compound & space group & method & mean electron effective mass [electron masses] \\
\hline
Pa2SrCs2S7 & #139 & r²SCAN+rVV10 & 4.50 \\
Cr3Sr5F19 & #1 & r²SCAN+U & 2.70 \\
C24H12 (coronene) & #14 & r²SCAN+rVV10 & 4.40 \\
AgKPO4 & #33 & r2SCAN meta-GGA & 2.30 \\
amblygonite (LiAlPO4F) & - & r2SCAN meta-GGA & 0.53 \\
CoCs2TeO6 & #12 & r²SCAN+U & 8.20 \\
Zn4NaAsP2 & #166 & r2SCAN meta-GGA & 0.27 \\
VOBrCl & #5 & r²SCAN+U+rVV10 & 2.10 \\
PbSrTe2 & #123 & r²SCAN+rVV10 & 0.18 \\
Al3CrO6 & Pc & r²SCAN+U & 4.20 \\
C11H14BrNO2 & P-1 & r²SCAN+rVV10 & 21.00 \\
CsKTl2Cl4 & P2/m & r²SCAN+rVV10 & 0.53 \\
Dy2PmK3S6 & #12 & r²SCAN+rVV10 & 0.55 \\
TaUCaO6 & #163 & r²SCAN+U & 6.30 \\
AcTeI & #59 & r²SCAN+rVV10 & 0.63 \\
Y2CaTe4 & #63 & r²SCAN+rVV10 & 0.49 \\
SrHAsO4·H2O & #61 & r2SCAN meta-GGA & 0.50 \\
Tl4Mg3SnF12 & Im-3m & r2SCAN meta-GGA & 0.50 \\
ZnBa2F6 & #14 & r2SCAN meta-GGA & 0.54 \\
Sn3TiO8 & #71 & r2SCAN meta-GGA & 1.40 \\
MoLaO5 & #14 & r2SCAN meta-GGA & 3.20 \\
Ba4As2ICl & #10 & r²SCAN+rVV10 & 0.47 \\
VCa2O3 & #164 & r²SCAN+U & 1.40 \\
Ir2ZnSr6O12 & #12 & r2SCAN meta-GGA & 2.10 \\